Simulation summary

Q: What does rev-vdW-DF2 give for calcium manganese chloride (CaMnCl₄) in P2/m, #10?
A: The formation enthalpy is -1.86 eV/atom.

Q: What does WC give for Ca₃Mn₂CoRu₃P₆ in F222, #22 (remark: doubtful: it includes the strain energy of another functional's geometry)?
A: The formation enthalpy is -0.91 eV/atom.

Task: estimate the RPA@PBEsol result for CrFeAl in I4mm (remark: doubtful: it includes the strain energy of another functional's geometry).
Answer: formation enthalpy -0.10 eV/atom

Q: What does DFT-LDA give for cesium palladium cadmium bromide (Cs₂PdCdBr₆) in I4/mmm, #139 (remark: doubtful: it includes the strain energy of another functional's geometry)?
A: The formation enthalpy is -1.30 eV/atom.

Q: What does r2SCAN+rVV10 give for hafnium iron silicide (Hf₂FeSi) in I4̄m2, #119 (remark: doubtful: it includes the strain energy of another functional's geometry)?
A: The formation enthalpy is -0.45 eV/atom.

Task: estimate the DFT-LDA result for TaMo₃Se₆Te₂ in P3m1, #156 (remark: doubtful: it includes the strain energy of another functional's geometry).
Answer: formation enthalpy -0.60 eV/atom

Task: estimate the r2SCAN meta-GGA result for cadmium hafnium fluoride (CdHfF₆) in P4/mmm, #123.
Answer: formation enthalpy -3.25 eV/atom

Q: What does DFT-LDA give for W₃Ir intermetallic in Pm3̄n, #223?
A: The formation enthalpy is -0.04 eV/atom.

Q: What does PET-OMat-S (machine-learned potential) give for In₅AlP₄Sb₂ in Pmm2, #25?
A: The formation enthalpy is -0.19 eV/atom.

Task: estimate the r2SCAN meta-GGA result for In₆N₃PAs₂ in P3m1, #156 (P3m1 order with 8% unlike pairs).
Answer: formation enthalpy -0.03 eV/atom

Q: What does DFT-LDA give for MgYCu₄ intermetallic in F4̄3m, #216?
A: The formation enthalpy is -0.25 eV/atom.

Q: What does DFT-LDA give for Nb₂Ru₅Ir intermetallic in Pmmm, #47 (remark: doubtful: it includes the strain energy of another functional's geometry)?
A: The formation enthalpy is -0.21 eV/atom.

Q: What does DFT (PBEsol) give for CaPdO3 in P63/mmc?
A: The formation enthalpy is -1.36 eV/atom.

Q: What does optB88-vdW give for Cd₂HgSe₂Te in Cm, #8 (remark: doubtful: it includes the strain energy of another functional's geometry)?
A: The formation enthalpy is -0.39 eV/atom.

Q: What does PET-MAD-S 1.6 (machine-learned potential) give for NbW₃S₄Se₄ in P6̄m2, #187 (remark: doubtful: it includes the strain energy of another functional's geometry)?
A: The formation enthalpy is -0.84 eV/atom.

Q: What does WC give for lead tin zinc selenide (PbSnZnSe₃) in P3m1, #156 (remark: doubtful: it includes the strain energy of another functional's geometry)?
A: The formation enthalpy is -0.43 eV/atom.

Q: What does MS2 give for AuGaSe2 in R-3m (remark: doubtful: it includes the strain energy of another functional's geometry)?
A: The formation enthalpy is -0.22 eV/atom.

Task: estimate the DFT-LDA result for hafnium indium phosphide (Hf₂InP) in P6₃/mmc, #194 (remark: doubtful: it includes the strain energy of another functional's geometry).
Answer: formation enthalpy -0.83 eV/atom

Task: estimate the DFT (PBEsol) result for barium aluminum oxide (BaAlO₃) in Pm3̄m, #221.
Answer: formation enthalpy -2.59 eV/atom

Task: estimate the r2SCAN meta-GGA result for BaPbAg₂Te₂F₂ in P4mm, #99.
Answer: formation enthalpy -1.65 eV/atom

Q: What does PET-OMat-S (machine-learned potential) give for lead cadmium tin telluride (Pb₂CdSnTe₄) in R3m, #160?
A: The formation enthalpy is -0.35 eV/atom.

Task: estimate the r2SCAN meta-GGA result for AuCu₅ intermetallic in P6̄2m, #189.
Answer: formation enthalpy 0.00 eV/atom

Task: estimate the DFT (PBEsol) result for YPdGeSi in Cmcm, #63.
Answer: formation enthalpy -0.86 eV/atom

Q: What does PET-OMAD-S (machine-learned potential) give for niobium aluminum carbide (Nb₅Al₃C) in P6₃/mcm, #193?
A: The formation enthalpy is -0.39 eV/atom.

Task: estimate the r2SCAN meta-GGA result for Hg₂Zn₄S₃Se₃ in P3m1, #156.
Answer: formation enthalpy -0.65 eV/atom

Q: What does HSE06 hybrid DFT give for cesium niobium oxide (Cs₃NbO₈) in I4̄2m, #121?
A: The formation enthalpy is -1.40 eV/atom.

Q: What does r2SCAN meta-GGA give for NbCrIr₆ intermetallic in P4/mmm, #123?
A: The formation enthalpy is -0.43 eV/atom.

Task: estimate the PET-OMat-S (machine-learned potential) result for platinum lead hydride (PtPbH₆) in R3̄m, #166.
Answer: formation enthalpy 0.02 eV/atom

Q: What does DFT (PBEsol) give for AgCuAlInS4 in I-4?
A: The formation enthalpy is -0.63 eV/atom.

Q: What does HSE06 hybrid DFT give for TlPS₃ in Immm, #71?
A: The formation enthalpy is -0.38 eV/atom.

Task: estimate the optB88-vdW result for C₃H₃P₇S₃ in P1̄, #2 (remark: doubtful: it includes the strain energy of another functional's geometry).
Answer: formation enthalpy 0.15 eV/atom

Task: estimate the AM05 result for vanadium nitride (V₂N) in P4₂/mnm, #136.
Answer: formation enthalpy -0.99 eV/atom
Experiment gives V2N (P-31m) a formation enthalpy of -264.5 kJ/mol (298 K).